Crystal	Space group	Functional	Remark	Result
AlSb(111)B covered by MgTiO3(0001)	-	r2SCAN+rVV10	-	work of separation 1.51 J/m²; shortest distance across 1.81 Å; interface dipole -2.46 eV
GaGeTe on phosphorene	-	HSE06 with r2SCAN's spin-orbit shift	-	theoretical lower sheet's gap 1.55 eV; theoretical upper sheet's gap 1.58 eV
Si(110) covered by cubic LaAlO3(110), lattice match 2	-	r2SCAN+rVV10	-	work of separation 1.89 J/m²; shortest distance across 1.72 Å; interface dipole -2.31 eV
Hf3Ge2(100) covered by ScB12(100)	-	r2SCAN+rVV10	-	work of separation 4.37 J/m²; shortest distance across 2.14 Å; contact potential 1.51 eV
BP(110) covered by PdSi(111)	-	r2SCAN+rVV10	-	shortest distance across 2.01 Å; interface dipole -0.621 eV
SiC2N4(110) covered by Sc2S3(001)	-	r2SCAN+rVV10	-	work of separation 0.775 J/m²; shortest distance across 2.05 Å; interface dipole -0.822 eV
Sn3Al on amorphous Al2O3	-	r²SCAN	a learned potential made the glass; this method failed a lab check: effective work function on HfO₂	effective work function 4.10 eV
AlInAs2(001) [zincblende (100)] grown on SmSF(001)	-	r2SCAN+rVV10 with HSE06 band edges	4f levels left out	valence offset (film less substrate) 2.02 eV; conduction offset (film less substrate) 1.38 eV
AlxGa1−xAs (x = 0.25)/InxGa1−xAs (x = 0.375), pseudomorphic on GaAs(001)	-	HSE06 + SOC	-	electron barrier from the first layer into the second -0.508 eV; hole barrier from the first layer into the second -0.292 eV; theoretical first layer's gap 1.62 eV; theoretical second layer's gap 0.823 eV
Zr3Te	I-4, tetragonal	r²SCAN	-	shear modulus 43 GPa; Young's modulus 114 GPa
P-6m2 InSe(0001) on P-3m1 MgAl2C2(0001)	-	r2SCAN+rVV10	-	work of separation 0.344 J/m²; shortest distance across 3.11 Å; interface dipole 0.220 eV
P42/mnm IrO2(101) on P21/c ZrO2(110)	-	r2SCAN+rVV10	-	shortest distance across 2.01 Å; interface dipole 1.11 eV
CaZr2Ir2	I4/mmm	r²SCAN	-	strain at the best match to diamond(001) that keeps its symmetry 11.6 %; smallest cell that fits diamond(001) within 2% 82 Å²; strain at the best simple match to diamond(001) that keeps its symmetry 11.6 %; strain at the best simple match to diamond(001) 11.6 %
hexagonal MoTe2(0001) covered by NaInSe2(01-12)	-	r2SCAN+rVV10	-	work of separation 0.182 J/m²; shortest distance across 3.49 Å; interface dipole -0.0527 eV
CaI2(0001) grown on Li2O(111)	-	r2SCAN+rVV10 with HSE06 band edges	-	valence offset (film less substrate) -1.70 eV; conduction offset (film less substrate) -4.09 eV
V3Ni on amorphous ZrO2	-	r2SCAN with HSE06 band edges	a learned potential made the glass; doubtful	hole barrier 3.86 eV